LaMnZn2 (#123), spins alternating (100) planes by PW91 => net magnetic moment 0.00 μB per atom
Fe3Co2O5 (#166), -1.5% uniaxial strain along [0001] by GGA-PBEsol (remark: doubtful) => net magnetic moment 1.79 μB per atom
Rb2CoP2O7 (Cc) by r²SCAN => net magnetic moment 0.00 μB per atom
MnZn3 (P4/mmm) by MS2 => net magnetic moment 0.00 μB per atom
Mg2Mn3AlS8 (#166), on the lattice of Mg2Mn3AlSe8 by vdW-DF-cx => net magnetic moment 0.86 μB per atom
YFe2 (P63/mmc), +2.25% biaxial strain in the (0001) plane, other dimensions held by GGA-PBEsol => net magnetic moment 1.05 μB per atom [expt.: unstrained YFe2 (Fd-3m): saturation moment per atom = 0.97 μB]
CdCl2-type CoCl2, +1.6% uniaxial strain along [11-20], other dimensions held by HSE => net magnetic moment 1.00 μB per atom
rutile CoF2, +1.6% biaxial strain in the (001) plane by PW91 => net magnetic moment 1.00 μB per atom